* TaS2 (tantalum disulfide), nanosheet, +1% biaxial strain in its plane: DFT (PBE) avg. NN distance rNN 2.491 Å, distance between the outermost atomic planes 3.107 Å, shortest Ta nearest-neighbour distance 2.491 Å, maximum first-shell Ta–neighbour separation r_max 2.491 Å
* Al4PAs3 (Amm2), on the lattice of Ga4PAs3: DFT (PBE) avg. NN distance rNN 2.441 Å, mean distance between the aluminum site and the 4 closest atoms 2.463 Å
* RhCoAl2 (P4/mmm), +1.5% uniaxial strain along [100], other dimensions held: DFT (PBE) avg. NN distance rNN 2.542 Å, shortest Al nearest-neighbour distance 2.542 Å, maximum first-shell Al–neighbour separation r_max 2.568 Å
* MoPt2 (Immm), +2.4% biaxial strain in the (001) plane, other dimensions held: DFT (PBE) avg. NN distance rNN 2.761 Å, shortest Pt nearest-neighbour distance 2.736 Å, maximum first-shell Pt–neighbour separation r_max 2.871 Å
* CuPt-ordered InGaSb2, +2% uniaxial strain along [0001], other dimensions held: DFT (PBE) avg. NN distance rNN 2.764 Å, shortest Sb nearest-neighbour distance 2.726 Å, maximum first-shell Sb–neighbour separation r_max 2.905 Å
* W2B (ditungsten boride) (I4/mcm), -3% biaxial strain in the (001) plane, other dimensions held: DFT (PBE) avg. NN distance rNN 2.339 Å, shortest B nearest-neighbour distance 2.339 Å, maximum first-shell B–neighbour separation r_max 2.393 Å
* SnSi3C2Ge2 (P3m1), +2% biaxial strain in the (0001) plane, other dimensions held: DFT-LDA avg. NN distance rNN 2.082 Å, shortest Ge nearest-neighbour distance 2.301 Å, maximum first-shell Ge–neighbour separation r_max 2.397 Å
* Rb2NbPAs (Immm), on the lattice of Rb2VPAs: DFT (PBEsol) avg. NN distance rNN 2.744 Å, mean distance between the niobium site and the 4 closest atoms 2.406 Å
* LaFeCrO4 (R3m), on the lattice of LuFeCrO4: DFT (PBE) avg. NN distance rNN 1.984 Å, mean distance between the lanthanum site and the 6 closest atoms 2.314 Å
* TaWCo3Cu (R3m), +1% biaxial strain in the (0001) plane, other dimensions held: DFT-LDA avg. NN distance rNN 2.438 Å, shortest Cu nearest-neighbour distance 2.314 Å, maximum first-shell Cu–neighbour separation r_max 2.322 Å
* NbBGe2 (R3m), on the lattice of VBGe2: DFT (PBEsol) avg. NN distance rNN 2.307 Å, mean distance between the niobium site and the 3 closest atoms 2.233 Å
* Mg2PtAg (P4/mmm), +3.6% shear strain between [100] and [001]: DFT (PBEsol) avg. NN distance rNN 2.725 Å, shortest Mg nearest-neighbour distance 2.689 Å, maximum first-shell Mg–neighbour separation r_max 3.274 Å
* ReSSe, nanosheet: DFT (PBEsol) avg. NN distance rNN 2.431 Å, distance between the outermost atomic planes 3.440 Å, lattice constant a 3.066 Å, mean distance between the rhenium site and the 6 closest atoms 2.471 Å
* MgZn2O3 (Imm2), +3% biaxial strain in the (001) plane, other dimensions held: DFT (PBE) avg. NN distance rNN 2.031 Å, shortest Mg nearest-neighbour distance 2.023 Å, maximum first-shell Mg–neighbour separation r_max 2.030 Å
* InAlP2 (P-4m2), -1.5% biaxial strain in the (001) plane, other dimensions held: DFT (PBEsol) avg. NN distance rNN 2.396 Å, shortest Al nearest-neighbour distance 2.360 Å, maximum first-shell Al–neighbour separation r_max 2.360 Å
* TaTi2Ni2Si3 (Pm), on the lattice of HfTi2Ni2Si3: DFT (PBEsol) avg. NN distance rNN 2.380 Å, mean distance between the tantalum site and the 13 closest atoms 2.855 Å
* CaPd5 (P6/mmm), on the lattice of CaCu5: DFT (PBEsol) avg. NN distance rNN 2.538 Å, mean radius of the first coordination shell around the palladium site 2.482 Å
* Ba3SrZr2O8 (Amm2), +3% uniaxial strain along [001], other dimensions held: DFT (r2SCAN) avg. NN distance rNN 2.277 Å, shortest Ba nearest-neighbour distance 2.650 Å, maximum first-shell Ba–neighbour separation r_max 2.958 Å
* Pb4As (I4/mmm), +4.5% shear strain between [100] and [001]: DFT (PBE) avg. NN distance rNN 3.236 Å, shortest Pb nearest-neighbour distance 3.114 Å, maximum first-shell Pb–neighbour separation r_max 3.801 Å
* HfSSe, sheet: DFT (PBEsol) avg. NN distance rNN 2.574 Å, distance between the outermost atomic planes 3.019 Å, lattice constant a 3.655 Å, mean distance between the hafnium site and the 6 closest atoms 2.596 Å
* TiCoNiSi3 (R3m), +2% biaxial strain in the (0001) plane, other dimensions held: DFT (PBE) avg. NN distance rNN 2.370 Å, shortest Ni nearest-neighbour distance 2.411 Å, maximum first-shell Ni–neighbour separation r_max 2.546 Å
* Nb4AlC3 (P63/mmc), +1.2% shear strain between [1-100] and [11-20]: DFT (PBE) avg. NN distance rNN 2.279 Å, shortest C nearest-neighbour distance 2.159 Å, maximum first-shell C–neighbour separation r_max 2.261 Å
* Pb5SnSe6 (P2/m), +1.6% biaxial strain in the (010) plane, other dimensions held: DFT (r2SCAN) avg. NN distance rNN 3.093 Å, shortest Sn nearest-neighbour distance 3.063 Å, maximum first-shell Sn–neighbour separation r_max 3.088 Å
* B3 aluminum antimonide, +3% biaxial strain in the (110) plane, other dimensions held: DFT (PBE) avg. NN distance rNN 2.735 Å, shortest Al nearest-neighbour distance 2.735 Å, maximum first-shell Al–neighbour separation r_max 2.763 Å
* GeSi7 (R3), -4.5% biaxial strain in the (0001) plane, other dimensions held: DFT (PBEsol) avg. NN distance rNN 2.304 Å, shortest Ge nearest-neighbour distance 2.343 Å, maximum first-shell Ge–neighbour separation r_max 2.383 Å
* TiCr2NbO8 (Cmmm), on the lattice of TiRu2NbO8: DFT (r2SCAN) avg. NN distance rNN 1.969 Å, mean distance between the chromium site and the 6 closest atoms 1.982 Å
* Pb4SnTe5 (C2/m), +1% biaxial strain in the (100) plane, other dimensions held: DFT (PBEsol) avg. NN distance rNN 3.201 Å, shortest Sn nearest-neighbour distance 3.172 Å, maximum first-shell Sn–neighbour separation r_max 3.185 Å
* Na4BN2Cl (P4/mmm), on the lattice of Ag4BN2Cl: DFT (PBEsol) avg. NN distance rNN 1.952 Å, mean distance between the sodium site and the 2 closest atoms 2.213 Å
* Mg3Zn5S7Se (P3m1), +2% biaxial strain in the (11-20) plane, other dimensions held: DFT (PBEsol) avg. NN distance rNN 2.385 Å, shortest Mg nearest-neighbour distance 2.432 Å, maximum first-shell Mg–neighbour separation r_max 2.498 Å
* InS (indium monosulfide), nanosheet, -1.5% uniaxial strain in its plane, at right angles to a shortest lattice vector: DFT (PBE) avg. NN distance rNN 2.540 Å, distance between the outermost atomic planes 5.205 Å, shortest S nearest-neighbour distance 2.540 Å, maximum first-shell S–neighbour separation r_max 2.549 Å, lateral strain ε_lat (in-plane) 0.455 %
* KVO2S (P4mm), on the lattice of KNbO2S: DFT (PBE) avg. NN distance rNN 2.152 Å, mean distance between the vanadium site and the 5 closest atoms 1.988 Å
* SnSi7 (Amm2), on the lattice of GeSi7: DFT (PBEsol) avg. NN distance rNN 2.333 Å, mean distance between the tin site and the 4 closest atoms 2.472 Å